First-principles data

TASK run on oxygen interstitial close to the amorphous HfO2/amorphous InGa3Zn2O8 interface, a-HfO2, 0.1 Å from interface 2, neighbours 1 Hf + 2 O at q = +2, 2 Hf + 1 In at q = -2 (remark: one site in one model; a metastable level in HSE06; the same calculation in HSE06 missed its lab check) finished: thermodynamic charge-state transition energy (0/-1) measured from the valence band top of amorphous InGa3Zn2O8 = 1.10 eV
DFT-HSE06 run on indium interstitial close to the amorphous Al2O3/amorphous InGa3Zn2O8 interface, 1.7 Å into amorphous InGa3Zn2O8 from interface 1, bonded to 5 O at charge +3 and to 3 O + 1 Zn at charge +1 (remark: one site in one model; a metastable level; the glass itself may hold the carrier; includes a wider rearrangement of the stack; not converged with the cell's size; this method missed its lab check) finished: thermodynamic charge-state transition energy (+2/+1) measured from the valence band top of amorphous InGa3Zn2O8 = 2.21 eV, depth of the (+2/+1) defect level below the conduction band edge of amorphous InGa3Zn2O8 = 0.65 eV, thermodynamic charge-state transition energy (+2/+1) measured from the valence band top of amorphous Al2O3 = 1.96 eV, depth of the (+2/+1) defect level below the conduction band edge of amorphous Al2O3 = 3.48 eV